Within DFT-PBE, a neutral O interstitial in Hf2Ge (No. 140) (supercell of 24 atoms, under hafnium-rich conditions) (remark: doubtful: it includes the strain energy of another functional's geometry) is found to have an energy of formation of -3.88 eV.